DFT results

(110) Ba2Ir3O8 surface (C2/m), d_slab = 5.6 Å
functional: r2SCAN
vacuum work function: 3.22 eV

(001) Au12Ge surface (Im-3), d_slab = 3.8 Å
functional: PBEsol
vacuum work function: 5.43 eV

Ca4AuSnN2 (Amm2), (010) surface, 5.2 Å film
functional: r2SCAN+SOC
vacuum work function: 2.97 eV

SrCd2 (Imma), (110) surface, 8.5 Å film
functional: HSE06
vacuum work function: 3.01 eV

(110) Cr4Al surface (I4/m), d_slab = 13.6 Å
functional: PBEsol
vacuum work function: 3.97 eV

(010) Ir2Sn3 surface (C2/c), d_slab = 6.0 Å
functional: PBEsol
vacuum work function: 4.51 eV

W2ReS5Se (Cm), sheet, 2 layers thick
functional: SOGGA
remark: doubtful
vacuum work function: 4.17 eV

(110) LaRhGe surface (I41md), d_slab = 6.1 Å
functional: PBEsol
vacuum work function: 2.49 eV

PdTaF6, chlorine dopant on a fluorine site (Cl_F) (site 1 of 2) in a sheet, site fraction 1/24
functional: PBEsol
vacuum work function: 6.05 eV

(001) bcc vanadium metal surface, d_slab = 5.9 Å
functional: LDA
vacuum work function: 4.04 eV
observed: V (Im-3m): work function 4.3 eV (bulk)

(110) Au3Cu surface (Pmmm), d_slab = 4.1 Å
functional: PBEsol
vacuum work function: 5.29 eV

CoSb2O3Br2, fluorine dopant on an oxygen site (F_O) (site 2 of 2) in a sheet, site fraction 1/12
functional: r2SCAN+rVV10
remark: not the ground state; doubtful
vacuum work function: 3.77 eV

(110) HfTiGe4 surface (C2/m), d_slab = 5.9 Å
functional: r2SCAN
vacuum work function: 4.14 eV

NbTe4 (niobium tetratelluride) (P4/mcc), (100)-oriented surface, d_slab = 13.0 Å
functional: BEEF-vdW
vacuum work function: 5.02 eV

(010) Mg2CuNiGe2 surface (Ibam), d_slab = 18.5 Å
functional: PBEsol
vacuum work function: 3.78 eV

CaPd2InGa, (100) film, thickness: approx. 9 Å, indexing: ordered cell, substitution: Sn for outermost Ga
functional: r2SCAN
vacuum work function: 4.03 eV

(11-20) Nb4InB2P surface (P-6m2), d_slab = 8.2 Å
functional: SG4
vacuum work function: 3.71 eV

(001) MoCo8 surface (I4/mmm), d_slab = 5.2 Å
functional: PBEsol
vacuum work function: 4.84 eV

(0001) Sc4Ir3 surface (R-3m), d_slab = 14.6 Å
functional: r2SCAN
vacuum work function: 2.86 eV

(100) Ti4Mo surface (I4/m), d_slab = 10.7 Å
functional: HISS
vacuum work function: 3.75 eV

(100) Au5Zn2Ga2 surface (C2/m), d_slab = 13.8 Å
functional: PBEsol
vacuum work function: 4.53 eV

(11-20) Hf3TiP4 surface (P3m1), d_slab = 3.6 Å
functional: r2SCAN
vacuum work function: 4.65 eV

Ta2S, vanadium dopant on a tantalum site (13-fold site) in a sheet, V doping level: 6.25%
functional: r2SCAN
remark: doubtful
vacuum work function: 3.99 eV

(111) Ti6In2O surface (Fm-3m), d_slab = 14.3 Å
functional: r2SCAN+rVV10
vacuum work function: 4.50 eV

Sc4Au3Ge (R-3m), (10-10) surface, 4.1 Å film
functional: LDA
vacuum work function: 3.31 eV

Mg2ZnN2 (C2/m), (100) surface, 4.6 Å film
functional: PBEsol
remark: doubtful
vacuum work function: 4.10 eV

(110) NiAlGe surface (F-43m), d_slab = 9.9 Å
functional: r2SCAN+rVV10
vacuum work function: 4.78 eV

(10-10) Cu3Sn2Bi surface (P63/mmc), d_slab = 10.9 Å
functional: HISS
vacuum work function: 4.50 eV

(10-10) Hf6CuTe2 surface (P-62m), d_slab = 6.5 Å
functional: HSE06
vacuum work function: 3.66 eV

MnFeCoNi (P3m1), (11-20) surface, 6.1 Å film
functional: r2SCAN
remark: doubtful
vacuum work function: 3.82 eV

(10-10) Sc3Ru2IrAl3 surface (P-62m), d_slab = 5.9 Å
functional: r2SCAN
vacuum work function: 3.74 eV

CrAs2 (chromium diarsenide) (Cmc21), (110)-oriented surface, d_slab = 8.8 Å
functional: BLYP
vacuum work function: 3.92 eV